EAM (force field) predicts that trigonal Co-Pt-Ni compound Co₃PtNi₂ (P3m1, No. 156) has a B0 of 177 GPa.
TASK gives a Va_Ir⁰ center (next to 8 Al and 2 Cu) in tetragonal Ir-Pt-Cu-Al compound Ir₂PtCuAl₈ (P422, No. 89) (24-site supercell) a density of electronic states g(E) within roughly 0.4 eV on either side of the Fermi level of 0.340 states/eV per atom.
PET-OMAD-S (machine-learned potential) gives orthorhombic Sc-Zr-Ga compound ScZrGa₄ (Imm2, No. 44) a min. optical phonon freq. at Γ (imag. as negative) of 94.49 cm^-1.
mBEEF gives hexagonal Bi₂Si₃O₉ (P6₃/m, No. 176) a calculated largest Eg near the Fermi energy of 4.065 eV and a calculated energy of the lowest unoccupied state relative to the highest occupied state of 4.065 eV.
PBEsol+D3(BJ) gives the (001) face of orthorhombic Se (Cmcm, No. 63) (film 11.3 angstroms in thickness) a calculated energy band gap of 0.00 eV. Experiment gives bulk Se (gray, helical chains, P3121) a band gap of 1.84 eV.
HSE06 predicts that a Zn_Ga center (site 1 of 5) in trigonal Ga₅InPSb₅ (P3m1, No. 156) (1 out of 20) has a calculated energy of the lowest unoccupied state relative to the highest occupied state of 0.000 eV.
r2SCAN gives an In_Y⁰ center (13-fold site) in hexagonal Y-Ru-In compound Y₆RuIn₂ (P6̄2m, No. 189) (54-site supercell) an average displacement of first-nearest-neighbor atoms away from the defect site of -0.063 Å and a largest atomic shift in the host crystal of 0.508 Å.
rSCAN gives the (010) face of monoclinic Al₂GaAsSb₂ (Cm, No. 8) (film 6.4 angstroms in thickness) (remark: doubtful: it includes the strain energy of another functional's geometry) a surface formation energy of 0.68 J m⁻².